| Formula | Case | Theory | Magnetic moment summed over the atomic spheres of the WF at 16.11 fs [μB] | Magnetic moment summed over the atomic spheres of the WF at 33.52 fs [μB] | Magnetic moment summed over the atomic spheres of the WF at 51.32 fs [μB] | Magnetic moment summed over the atomic spheres of the WF at 74.58 fs [μB] | Magnetic moment summed over the atomic spheres of the WF at 98.11 fs [μB] | Magnetic moment summed over the atomic spheres of the WF at 132.54 fs [μB] |
|---|---|---|---|---|---|---|---|---|
| pristine W(110) after an uptake of 4.7 F atoms nm⁻² | recoil ejection of WF from the surface, WF kicked as a unit along the outward surface normal, shared ligands included, bound by 10 W-W, 1 W-F and 1 F-W bonds, W 1.52 Å below the topmost atom, 0.85 nm² supercell, T = 0 K, one 11.75 eV recoil trajectory | r2SCAN molecular dynamics | 0.00 | 0.00 | 1.50 | 2.78 | 3.12 | 3.57 |